Simulation summary

According to RPA@r2SCAN, SeO2 (I41/amd) (remark: doubtful: it includes the strain energy of another functional's geometry) has a structural energy difference relative to the P1 form of 585.7 meV per atom.